DFT results

At the PBEsol level, Ca₂CdC₃N₆ (C2/m) (remark: doubtful: it relaxed to a cell whose proportions differ from the given one's by over 8%) shows a K_0 of 81 GPa.

At the r2SCAN level, Mn₃Pb (P6₃/mmc) (remark: doubtful) shows a C44 of 50.16 GPa, a ν_VRH of 0.231, a speed of sound (longitudinal, polycrystalline) of 3.666 km/s, a S-wave velocity of the polycrystalline material of 2.168 km/s and a Debye temperature from elastic constants of 271.9 K.